{"formula": "lautite (CuAsS)", "sg": "Pnma", "case": "(010) slab, 7.7 Å film", "xc": "PBE+D3(BJ)", "remark": "doubtful: it includes the strain energy of another functional's geometry", "E_surf [J/m²]": 0.68}
{"formula": "InGaBi2(001)", "sg": "P42/nmc", "case": "19.7 Å film", "xc": "rSCAN", "remark": "doubtful: it includes the strain energy of another functional's geometry", "E_surf [J/m²]": 0.10}
{"formula": "S(11-20)", "sg": "Pm-3m", "case": "16.0 Å film", "xc": "PBEsol+D3(BJ)", "remark": "doubtful: it includes the strain energy of another functional's geometry", "E_surf [J/m²]": 0.69}
{"formula": "tetragonal SnF2(001)", "case": "8.2 Å film", "xc": "DFT-PBE", "remark": "doubtful: it includes the strain energy of another functional's geometry", "E_surf [J/m²]": 0.12}
{"formula": "cubic Ag2O(111)", "sg": "Pn-3m", "case": "10.9 Å film", "xc": "DFT-PBEsol", "E_surf [J/m²]": 0.60}
{"formula": "ReRu3(0001)", "sg": "P63/mmc", "case": "6.5 Å film", "xc": "RPBE", "remark": "doubtful: it includes the strain energy of another functional's geometry", "E_surf [J/m²]": 2.61}
{"formula": "WMo2N3(11-20)", "sg": "P-6m2", "case": "4.3 Å film", "xc": "PET-MAD-S 1.6 (machine-learned potential)", "E_surf [J/m²]": 2.38}
{"formula": "trigonal Te", "sg": "P3221", "case": "(0001) surface, 4.0 Å film", "xc": "DFT-PBE", "remark": "doubtful: it includes the strain energy of another functional's geometry", "E_surf [J/m²]": 0.53}
{"formula": "B20 CoGe", "sg": "P213", "case": "(001) surface, 9.3 Å film", "xc": "MACE-MPA-0 (machine-learned potential)", "E_surf [J/m²]": 1.27}
{"formula": "TiVGeSi3", "sg": "C2", "case": "(100) surface, 4.2 Å film", "xc": "DFT-PBE", "E_surf [J/m²]": 1.50}
{"formula": "PtNiSi(110)", "sg": "F-43m", "case": "3.9 Å film", "xc": "MACE-MPA-0 (machine-learned potential)", "E_surf [J/m²]": 1.50}
{"formula": "PtGe2(100)", "sg": "Pnnm", "case": "8.7 Å film", "xc": "DFT-PBE", "E_surf [J/m²]": 1.39}
{"formula": "Pb2SSe", "sg": "R-3m", "case": "(11-20) surface, 8.6 Å film", "xc": "DFT-PBE", "E_surf [J/m²]": 0.24}
{"formula": "zinc-blende CdSe(110)", "case": "12.9 Å film", "xc": "PBE+D3(BJ)", "remark": "doubtful: it includes the strain energy of another functional's geometry", "E_surf [J/m²]": 0.46}
{"formula": "WMoSi4(100)", "sg": "Cmmm", "case": "6.8 Å film", "xc": "DFT-PBEsol", "remark": "doubtful: it includes the strain energy of another functional's geometry", "E_surf [J/m²]": 2.49}
{"formula": "ZrTiSi4", "sg": "Amm2", "case": "(010) surface, 7.2 Å film", "xc": "DFT-r2SCAN", "E_surf [J/m²]": 2.02}
{"formula": "ZnAl(11-20)", "sg": "R-3m", "case": "8.6 Å film", "xc": "PBE+D3", "remark": "doubtful: it includes the strain energy of another functional's geometry", "E_surf [J/m²]": 1.15}
{"formula": "SC16 AlAs(001)", "case": "3.5 Å film", "xc": "DFT (LDA)", "remark": "doubtful: it includes the strain energy of another functional's geometry", "E_surf [J/m²]": 0.56}
{"formula": "orthorhombic PtSi(100)", "sg": "Pnma", "case": "11.2 Å film", "xc": "optB86b-vdW", "remark": "doubtful: it includes the strain energy of another functional's geometry", "E_surf [J/m²]": 1.77}
{"formula": "wurtzite InN", "sg": "P63mc", "case": "(11-20) surface, 5.3 Å film", "xc": "DFT-PBEsol", "E_surf [J/m²]": 1.50}
{"formula": "KGdOSe", "sg": "R3m", "case": "(11-20) surface, 7.7 Å film", "xc": "DFT-PBE", "E_surf [J/m²]": 0.21}
{"formula": "MgCdZn2S4(010)", "sg": "Cm", "case": "3.9 Å film", "xc": "PET-OMat-S (machine-learned potential)", "E_surf [J/m²]": 0.31}
{"formula": "thenardite (Na2SO4)", "sg": "Fddd", "case": "(010) slab, 12.2 Å film", "xc": "DFT-PBEsol", "E_surf [J/m²]": 0.42}
{"formula": "NbVN2(11-20)", "sg": "P-6m2", "case": "8.6 Å film", "xc": "DFT-PBE", "E_surf [J/m²]": 2.78}